{"compound": "amorphous HfO2 with 6.7 OH per nm²", "system": "reaction HfCp(OMe)3 → Hf(C5H5)(OMe)2* + OMe* (HfCp(OMe)3 = (cyclopentadienyl)trimethoxohafnium), 1.19 nm² cell", "method": "r²SCAN+rVV10", "remark": "one patch of a glass that a learned potential made", "length of the new Hf-O bond in the product (shorter of two) [Å]": 2.00, "length of the new Hf-O bond in the product (longer of two) [Å]": 2.08}
{"compound": "SiO2 (amorphous, 4.1 surface F per nm²)", "system": "reaction HfCl4 → HfCl3* + Cl* (opening one of the surface's Si-O bonds), 1.45 nm² of surface per supercell", "method": "r²SCAN+rVV10", "remark": "one patch of a glass that a learned potential made; the slab has a lower form", "length of the new Hf-O bond in the product [Å]": 1.92, "length of the new Cl-Si bond in the product [Å]": 2.02}